Zn2HgBeMg2Te6 (C2) was studied in LDA (remark: doubtful: it includes the strain energy of another functional's geometry), where its energy relative to the composition-weighted average of MgHgZnTe3 and MgBeZnTe3 in their Imm2 forms equals -7.460 meV/atom.